Within LAK on r2SCAN geometries, a Zn atom (neighbours O at 1.91, 1.94, 2.07 and 2.11 Å; nearest metal Zn at 2.84 Å; 5.12 Å from the defect) at an O vacancy holding two H (charge +1; as H2; the missing O was bonded to 1 In, 1 Ga and 1 Zn; nearest metals In at 2.1 Å, Zn at 2.4 Å, Zn at 2.9 Å, Ga at 3.0 Å and Ga at 3.2 Å) in amorphous InGaZnO<sub>4</sub> generated with a cooling rate of 3 K/ps (remark: a learned potential made the glass; it may ionize in a larger cell; this form is never the stable one in HSE06) is found to have a net s spin on the atom (in its PAW sphere) of 0.009 electrons, a net p spin on the atom (in its PAW sphere) of 0.004 electrons and a net d spin on the atom (in its PAW sphere) of -0.001 electrons.

Within HSE06 on r2SCAN geometries, a Ga atom (neighbours O at 1.90, 1.90, 1.90 and 1.99 Å; nearest metal Zn at 2.85 Å; 1.7 Å from the defect) with the most spin in its sphere at an O vacancy (charge +1; the missing O was bonded to 2 Ga and 1 Zn; nearest metals Zn at 1.6 Å, Ga at 1.7 Å, Ga at 3.1 Å, Ga at 3.3 Å and Ga at 3.3 Å) in amorphous Ga-Zn oxide (Ga:Zn = 2:1) (remark: a learned potential made the glass; this form is never the stable one in HSE06) is found to have a net s spin on the atom (in its PAW sphere) of 0.073 electrons, a net p spin on the atom (in its PAW sphere) of 0.077 electrons and a net d spin on the atom (in its PAW sphere) of 0.017 electrons.

Within HSE06 on r2SCAN geometries, an H atom (neighbours Zn at 1.68 Å (which has 4 O), In at 2.39 Å (5 O); nearest O at 2.44 and 2.60 Å) with the most spin in its sphere at interstitial H (charge 0; as H on metal; nearest metals Zn at 1.7 Å, In at 2.4 Å, Zn at 2.8 Å, In at 2.9 Å and Zn at 3.1 Å) in amorphous InZnO_x (In/Zn = 1/2) (remark: a learned potential made the glass; the structure isn't a minimum in HSE06; this form is never the stable one in HSE06) is found to have a net s spin on the atom (in its PAW sphere) of 0.224 electrons.

Within HSE06 on r2SCAN geometries, a Ga atom (neighbours O at 1.80, 1.86 and 1.89 Å; nearest metal Ga at 2.95 Å; 1.78 Å from the defect) with the most spin in its sphere at an O vacancy (charge +1; the missing O was bonded to 3 Ga; nearest metals Ga at 1.8 Å, Ga at 1.8 Å, Ga at 2.8 Å, Ga at 3.1 Å and Ga at 3.6 Å) in amorphous-phase Ga<sub>2</sub>O<sub>3</sub> (remark: a learned potential made the glass; this form is never the stable one in HSE06) is found to have a net s spin on the atom (in its PAW sphere) of 0.097 electrons, a net p spin on the atom (in its PAW sphere) of 0.106 electrons and a net d spin on the atom (in its PAW sphere) of 0.008 electrons.

A Zn atom (neighbours O at 1.94, 1.95, 1.98 and 2.17 Å; nearest metal Ga at 3.01 Å; 5.29 Å from the defect) at an O vacancy holding one H (charge 0; as H on metal; the missing O was bonded to 2 Ga and 1 Zn; nearest metals Zn at 1.9 Å, Ga at 2.0 Å, Ga at 2.0 Å, Zn at 2.5 Å and Ga at 3.3 Å) in amorphous GaZnO_x (Ga/Zn = 1/2) was studied in HSE06 on r2SCAN geometries (remark: a learned potential made the glass; it may ionize in a larger cell; this form is never the stable one in HSE06), where its net s spin on the atom (in its PAW sphere) equals 0.006 electrons, its net p spin on the atom (in its PAW sphere) equals 0.003 electrons and its net d spin on the atom (in its PAW sphere) equals 0.002 electrons.

An In atom (neighbours O at 2.08, 2.13, 2.13, 2.20 and 2.21 Å; nearest metal Zn at 3.03 Å; 3.76 Å from the defect) at interstitial H (charge 0; as H on metal; nearest metals Zn at 1.7 Å, Zn at 1.7 Å, Zn at 3.3 Å, Ga at 3.4 Å and In at 3.5 Å) in amorphous In-Ga-Zn oxide (In:Ga:Zn = 1:1:4) was studied in DFT (r2SCAN) (remark: a learned potential made the glass; the structure isn't a minimum in HSE06; this form is never the stable one in HSE06), where its net s spin on the atom (in its PAW sphere) equals -0.002 electrons, its net p spin on the atom (in its PAW sphere) equals -0.002 electrons and its net d spin on the atom (in its PAW sphere) equals 0.001 electrons.

Within HSE06 on r2SCAN geometries, an O atom (neighbours Ga at 1.81 Å (which has 3 O), Zn at 1.88 Å (4 O), Zn at 1.93 Å (5 O); 2.7 Å from the defect) at an O vacancy holding one H (charge 0; as H on metal; the missing O was bonded to 2 Ga and 1 Zn; nearest metals Zn at 1.8 Å, Ga at 1.9 Å, Zn at 2.5 Å, Ga at 2.8 Å and Ga at 3.3 Å) in amorphous GaZnO_x (Ga/Zn = 1/1) (remark: a learned potential made the glass; this form is never the stable one in HSE06) is found to have a net s spin on the atom (in its PAW sphere) of 0.006 electrons and a net p spin on the atom (in its PAW sphere) of 0.052 electrons.